Simulation summary

Within r²SCAN+rVV10, a neutral B vacancy in r-BS (B-rich growth conditions) is found to have a defect formation energy of 2.51 eV.
A neutral Cu vacancy in černýite (SnCdCu2S4) (Cu-rich growth conditions) was studied in r²SCAN, where its defect formation energy equals 0.65 eV.
Within r²SCAN, a neutral Bi vacancy in calcium bismuth oxide Ca2Bi2O7 (Imma) (Wyckoff position 4d at (0.25, 0.25, 0.75), in the Bi-rich limit) (remark: Another defect let the crystal relax to a form that is 4 meV per atom lower, so the crystal is unstable at 0 K) is found to have a defect formation energy of 7.75 eV.
A neutral C vacancy in CaCTeO5 (Pbca) (C-rich) was studied in r²SCAN, where its defect formation energy equals 6.52 eV.
Within r²SCAN, a neutral Rh vacancy in Ba-Rh-Au compound Ba8Rh2Au3 (C2/m) (Rh-rich growth conditions) is found to have a defect formation energy of 0.20 eV.
Within r²SCAN, a neutral Rh vacancy in scandium rhodium boride Sc2RhB6 (Pbam) (Rh-rich growth conditions) is found to have a defect formation energy of 2.63 eV.
Within r²SCAN+U, a neutral O vacancy in perovskite VGdO3 (Wyckoff 8d, x = 0.19, y = 0.55, z = 0.7, oxygen-rich growth) is found to have a defect formation energy of 6.34 eV.
A neutral W vacancy in WSeS (P-6m2) (1d position, fractional coordinates 1/3, 2/3, 0.5, tungsten-rich environment) was studied in r²SCAN+rVV10, where its defect formation energy equals 5.64 eV.
A neutral Gd vacancy in M-type TaGdO4 (Gd-rich growth conditions) was studied in r²SCAN, where its defect formation energy equals 15.01 eV.
Within r²SCAN, a neutral N vacancy in calcium indium nitride Ca19In8N7 (Fm-3m) (Wyckoff position 24e at (0.17, 0, 0), N-rich limit) is found to have a defect formation energy of 3.04 eV.
Within r²SCAN, a neutral Ca vacancy in Ca-Y-Rh-Pd compound CaYRhPd (F-43m) (Ca-rich growth conditions) (remark: ends as Pd on Ca's site beside a vacancy of Pd) is found to have a defect formation energy of 1.99 eV.
Within r²SCAN, a neutral Ni vacancy in eta-Al2NiTi3O (Ni-rich growth conditions) is found to have a defect formation energy of 2.91 eV.
A neutral N vacancy in zirconium zinc nitride Zr3ZnN (Cmcm) (N-rich growth conditions) was studied in r²SCAN, where its defect formation energy equals 4.97 eV.
A neutral Mn vacancy in MnRhP (P-62m) (Mn-rich) was studied in r²SCAN, where its defect formation energy equals 1.03 eV.
Within r²SCAN, a neutral O vacancy in barium titanium oxide Ba4Ti11O26 (P1) (1a site (0.22, 0.81, 0.15), O-rich conditions) is found to have a defect formation energy of 4.02 eV.
Within r²SCAN, a neutral La vacancy in lanthanum scandium oxide La3ScO6 (Cmc21) (8b site (0.19, 0.39, 0.04), under La-rich conditions) is found to have a defect formation energy of 12.33 eV.
A neutral S vacancy in silver mercury aluminum sulfide AgHg2AlS4 (I-42m) (S-rich growth conditions) was studied in r²SCAN, where its defect formation energy equals 1.90 eV.
A neutral Ga vacancy in lacunar spinel Ta4GaSe8 (Ga-rich growth conditions) was studied in r²SCAN (remark: Another defect let the crystal relax to a form that is 6 meV per atom lower, so the crystal may be unstable, though in a metal so small a gain may come from the sampling of k-points), where its defect formation energy equals 0.78 eV.
A neutral Ta vacancy in tantalum nickel arsenide TaNiAs (Pnma) (Ta-rich growth conditions) was studied in r²SCAN, where its defect formation energy equals 0.72 eV.
Within r²SCAN, a neutral O vacancy in LiCuVO4 (Imma) (site 8h at 0 0.01 0.73, O-rich) is found to have a defect formation energy of 3.53 eV.
Within r²SCAN, a neutral Ti vacancy in Ti3Ru4Ge (Pmmm) (site 2r at 0 0.5 0.25, Ti-rich) is found to have a defect formation energy of 3.91 eV.
Within r²SCAN+rVV10, a neutral W vacancy in WMoSe4 (P-6m2) (W-rich) is found to have a defect formation energy of 5.36 eV.
Within r²SCAN, a neutral O vacancy in Ba2MgMoO6 (Fm-3m) (O-rich) is found to have a defect formation energy of 4.94 eV.
Within r²SCAN, a neutral Al vacancy in LaAl4 (I4/mmm) (site 4e at 0 0 0.38, Al-rich) is found to have a defect formation energy of 0.43 eV.